With B3LYP-D4/C-PCM, we obtain for the second intermediate in the aqueous cleavage of the Si-C bond of SiF3-CH3 (a cluster model of a low-k organosilicate) by F⁻ (1 further explicit water, etchant at 1 mol/L, associative path; at this point: adduct) a Si-C distance (bond to the leaving group) of 1.897 Å, a Si-O distance (new bond) of 2.312 Å and an angle between the new bond and the bond to the leaving group of 87 degrees. Calculations on gaseous SiMe2(OiPr)⁺ (singlet, cation of: isopropoxodimethylsilicon) with ωB97X-D3(BJ) yield a Si-C distance (center to ligand) of 1.823 Å, a Si-O distance of 1.570 Å, a C-Si-C angle of 123 degrees, a smallest C-Si-O angle of 116 degrees and a largest C-Si-O angle of 121 degrees. Calculations on the second transition state in the aqueous cleavage of the Si-C bond of Si(OSiH3)2(OH)-CH3 (a cluster model of a low-k organosilicate) by HF2⁻ (3 further explicit waters, etchant at 1 mol/L, associative path; at this point: Si-C breaks and H transfer) with B3LYP-D4/C-PCM yield a Si-C distance (bond to the leaving group) of 2.071 Å and a magnitude of the imaginary frequency of 1018 cm-1. Calculations on gaseous SiMe2 (name: dimethylsilicon) with ωB97X-D3(BJ) yield a Si-C distance (center to ligand) of 1.896 Å and a C-Si-C angle of 98 degrees. With ωB97X-D3(BJ), we obtain for gaseous SiMe2(NEt2) (name: (diethylamido)dimethylsilicon) a Si-C distance (center to ligand) of 1.885 Å, a Si-N distance of 1.732 Å, a C-Si-C angle of 110 degrees and a C-Si-N angle of 109 degrees. With B3LYP-D4/C-PCM, we obtain for the first transition state in the aqueous cleavage of the Si-C bond of SiF-CH2 at a corner of the cage Si4(CH2)6, whose other corners bear H (a cluster model of SiC) by F⁻ (3 further explicit waters, etchant at 1 mol/L, associative path; at this point: Si-F forms) a Si-C distance (bond to the leaving group) of 1.882 Å, a magnitude of the imaginary frequency of 127 cm-1, a Si-F distance (forming bond) of 2.129 Å and an angle between the forming bond and the bond to the leaving group of 85 degrees. Calculations on gaseous SiEt2⁻ (doublet, anion of: diethylsilicon) with ωB97X-D3(BJ) yield a Si-C distance (center to ligand) of 1.959 Å and a C-Si-C angle of 95 degrees. With ωB97X-D3(BJ), we obtain for gaseous SiMeBr3 (name: tribromo(methyl)silane) a Si-C distance of 1.844 Å, a Si-Br distance (center to ligand) of 2.197 Å, a smallest Br-Si-Br angle of 108 degrees, a largest Br-Si-Br angle of 109 degrees, a smallest Br-Si-C angle of 110 degrees and a largest Br-Si-C angle of 111 degrees. With PBE0-D3(BJ), we obtain for gaseous Si(nPr)4 a Si-C distance (centre to ligand) of 1.884 Å, an intrinsic atomic orbital charge on the central Si of 1.14 e and a Bader charge on the central Si of 2.82 e. With ωB97X-D3(BJ), we obtain for the product complex of the gas-phase reaction Hf(CH3)2Cp2 + SiH(OSiH3)3 → HfH(CH3)2Cp + Si(OSiH3)3(cyclo[CHCHCHCHCH]) (singlet; second reactant: a molecular model of a hydride; surface modeled: silica) a Si-C distance (bond that the reaction forms) of 1.87 Å and a Si-C Mayer bond order (bond that the reaction forms) of 0.99. Calculations on the intermediate in the aqueous oxidation of the Si-C bond of Si(OH)3-CH3 (a cluster model of a low-k organosilicate) by H2SO5 (3 further explicit waters, etchant at 1 mol/L, its parts already together, multistep oxidation; at this point: adduct) with B3LYP-D4/C-PCM yield a Si-C distance (bond to the leaving group) of 1.863 Å. With ωB97X-D3(BJ), we obtain for the saddle point of the gas-phase Al(CH₃)₃ + c-(OSiH₂OSiH₂) → Al(OSiH₂OSiH₂CH₃)(CH₃)₂ reaction (singlet path; second reactant: a molecular model of a siloxane ring of two Si; surface modeled: silica) a Si-C distance (forming bond) of 2.07 Å and a Si-C Mayer bond order (forming bond) of 0.77. Calculations on the transition state in the aqueous cleavage of the Si-C bond of Si(CH2SiH3)F2-CH2SiH3 (a cluster model of SiC or SiCO) by water (3 further explicit waters, in pure water, direct path with no adduct; at this point: Si-O forms, Si-C breaks and 4 H transfers) with B3LYP-D4/C-PCM yield a Si-C distance (bond to the leaving group) of 2.192 Å, a magnitude of the imaginary frequency of 1297 cm-1, a Si-O distance (forming bond) of 1.688 Å and an angle between the forming bond and the bond to the leaving group of 85 degrees. With B3LYP-D4/C-PCM, we obtain for the intermediate in the aqueous cleavage of the Si-C bond of Si(CH2SiH3)2F-CH2SiH3 (a cluster model of SiC or SiCO) by HF (3 further explicit waters, etchant at 1 mol/L, associative path; at this point: adduct) a Si-C distance (bond to the leaving group) of 1.887 Å. Calculations on the post-reaction complex of the ligand exchange AlH(CH₃)₂ + SiH₂Cl₂ → AlH(CH₃)Cl + SiH₂ClCH₃ in the gas phase (singlet) with ωB97X-D3(BJ) yield a Si-C distance (bond that the reaction forms) of 1.85 Å and a Si-C Mayer bond order (bond that the reaction forms) of 1.16. With ωB97X-D3(BJ), we obtain for the reactant complex of the gas-phase reaction Ru(C2H5)Cp(CO)2 + SiCl(OSiH3)3 → RuCpCl(CO)2 + Si(OSiH3)3(CH2CH3) (singlet; second reactant: a molecular model of a chloride; surface modeled: silica) a Si-C distance (bond that the reaction forms) of 4.29 Å and a Si-C Mayer bond order (bond that the reaction forms) of 0.00. Calculations on gaseous SiEt(OMe)2 (name: ethyldimethoxosilicon) with ωB97X-D3(BJ) yield a Si-C distance (center to ligand) of 1.881 Å, a shortest Si-O distance (center to ligand) of 1.645 Å, a longest Si-O distance (center to ligand) of 1.658 Å, a smallest C-Si-O angle of 106 degrees, a largest C-Si-O angle of 111 degrees and a O-Si-O angle of 106 degrees. With ωB97X-D3(BJ), we obtain for the saddle point for the gas-phase Al(CH₃)₂Cl + SiH₂Cl₂ → AlH(CH₃)Cl + SiHCl₂CH₃ ligand-exchange reaction (singlet path) a Si-C distance (forming bond) of 2.22 Å and a Si-C Mayer bond order (forming bond) of 0.57. With ωB97X-D3(BJ), we obtain for gaseous Si(CF3)⁻ (triplet, anion of: (trifluoromethyl)silicon) a Si-C distance of 1.997 Å. Calculations on gaseous SiMeEt (name: ethyl(methyl)silicon) with ωB97X-D3(BJ) yield a Si-C distance (center to ligand) of 1.897 Å and a C-Si-C angle of 98 degrees. With B3LYP-D4/C-PCM, we obtain for the second transition state in the aqueous cleavage of the Si-C bond of Si(OH)3-C≡CH (a cluster model of a low-k film, as made or after a plasma) by water (3 further explicit waters, in pure water, associative path; at this point: Si-C breaks and 2 H transfers) a Si-C distance (bond to the leaving group) of 2.641 Å and a magnitude of the imaginary frequency of 146 cm-1. Calculations on the transition state of the gas-phase reaction Hf(CH3O)(MeCp)2(CH3) + SiH(NH2)3 → HfH(CH3O)(MeCp)2 + Si(CH3)(NH2)3 (singlet path; second reactant: a molecular model of a hydride on nitride; surface modeled: silicon nitride) with ωB97X-D3(BJ) yield a Si-C distance (forming bond) of 1.99 Å and a Si-C Mayer bond order (forming bond) of 0.88. Calculations on the intermediate in the aqueous oxidation of the Si-C bond of SiF3-CH3 (a cluster model of a low-k organosilicate) by H2SO5 (3 further explicit waters, etchant at 1 mol/L, its parts already together, multistep oxidation; at this point: adduct) with B3LYP-D4/C-PCM yield a Si-C distance (bond to the leaving group) of 1.853 Å, a Si-O distance (new bond) of 1.733 Å and an angle between the new bond and the bond to the leaving group of 123 degrees. Calculations on the intermediate in the aqueous cleavage of the Si-C bond of Si(OSiH3)3-CH3 (a cluster model of a low-k organosilicate) by OH⁻ with N(CH3)4⁺ (3 further explicit waters, etchant at 1 mol/L, its parts already together, associative path; at this point: adduct) with B3LYP-D4/C-PCM yield a Si-C distance (bond to the leaving group) of 1.878 Å. With B3LYP-D4/C-PCM, we obtain for the second transition state in the aqueous cleavage of the Si-C bond of SiF3-CH2SiH3 (a cluster model of SiC or SiCO) by HF2⁻ (3 further explicit waters, etchant at 1 mol/L, associative path; at this point: Si-F forms and H transfer) a Si-C distance (bond to the leaving group) of 1.886 Å, a magnitude of the imaginary frequency of 202 cm-1, a Si-F distance (forming bond) of 2.240 Å and an angle between the forming bond and the bond to the leaving group of 180 degrees. With ωB97X-D3(BJ), we obtain for the saddle point for the gas-phase Pt(CH₂CHCH₂)₂ + SiH₂Cl₂ → Pt(CH₂CHCH₂)Cl + SiH₂ClCH₂CHCH₂ ligand-exchange reaction (singlet path, step 1 of 2) a Si-C distance (bond that the reaction forms) of 2.83 Å and a Si-C Mayer bond order (bond that the reaction forms) of 0.16. Calculations on gaseous SiMe2(SiMe3)⁻ (singlet, anion of: dimethyl(trimethylsilyl)silicon) with ωB97X-D3(BJ) yield a Si-C distance (center to ligand) of 1.955 Å, a Si-Si distance of 2.342 Å, a C-Si-C angle (at the central atom) of 99 degrees and a C-Si-Si angle (at the central atom) of 97 degrees. Calculations on gaseous SiMe2(SiMe3)⁺ (singlet, cation of: dimethyl(trimethylsilyl)silicon) with ωB97X-D3(BJ) yield a Si-C distance (center to ligand) of 1.835 Å, a Si-Si distance of 2.364 Å, a C-Si-C angle (at the central atom) of 114 degrees, a smallest C-Si-Si angle (at the central atom) of 121 degrees and a largest C-Si-Si angle (at the central atom) of 124 degrees. With B3LYP-D4/C-PCM, we obtain for the second transition state in the aqueous oxidation of the Si-C bond of Si(OH)3-CH3 (a cluster model of a low-k organosilicate) by H2O2 with F⁻ (3 further explicit waters, etchant at 1 mol/L, its parts already together, multistep oxidation; at this point: C-O forms, Si-C breaks, O-O breaks and H transfer) a Si-C distance (bond to the leaving group) of 2.072 Å and a magnitude of the imaginary frequency of 597 cm-1. With B3LYP-D4/C-PCM, we obtain for aqueous SiF3-CH(SiH3)2 (before any attack on the bond shown by the dash) a Si-C distance (bond to the leaving group) of 1.813 Å. With ωB97X-D3(BJ), we obtain for gaseous SiPh(OMe)⁺ (doublet, cation of: methoxo(phenyl)silicon) a Si-C distance (center to ligand) of 1.810 Å, a Si-O distance of 1.572 Å and a C-Si-O angle of 117 degrees. With B3LYP-D4/C-PCM, we obtain for the second intermediate in the aqueous cleavage of the Si-C bond of SiF3-CH3 (a cluster model of a low-k organosilicate) by HF2⁻ (3 further explicit waters, etchant at 1 mol/L, associative path; at this point: adduct) a Si-C distance (bond to the leaving group) of 1.908 Å.